DFT results

Pt₃AlO₂ (P3̄m1) was studied in r2SCAN meta-GGA (remark: the magnetic order is undecided), where its magnetization M equals 0.03 μB/atom.
GaTi2SiN5 (C2/m) was studied in r2SCAN meta-GGA, where its magnetization M equals 0.00 μB/atom.
Within r2SCAN+rVV10, full-Heusler Co₂CrGe is found to have a magnetization M of 1.00 μB/atom.
Within r2SCAN+rVV10, PAt₃O₄ (P4/n) is found to have a magnetization M of 0.00 μB/atom.
Na₂BeSiO₄ (I4̄) was studied in r2SCAN meta-GGA, where its magnetization M equals 0.00 μB/atom.
Within r2SCAN meta-GGA, FeSi₃ (Pbam) is found to have a magnetization M of 0.00 μB/atom.
ordered In₀.₅Al₀.₅SiS₃ (P1) was studied in r2SCAN meta-GGA, where its magnetization M equals 0.00 μB/atom.
FeAlSb (P4/mbm) was studied in r2SCAN+rVV10, where its magnetization M equals 0.74 μB/atom.